First-principles data

Formula, Space group, System, Functional, Remark, Formation energy E_f [eV]
Ti2GeSi3, #5, "neutral point defect V_{Si} (next to 5 Si and 5 Ti), relative to the pure elements, supercell of 36 atoms", r2SCAN meta-GGA, doubtful: it includes the strain energy of another functional's geometry, 2.30
In4P2AsSb, #160, "neutral point defect Sb_{In} (next to 1 P and 3 Sb), relative to the pure elements, supercell of 32 atoms", DFT-LDA, doubtful, 1.43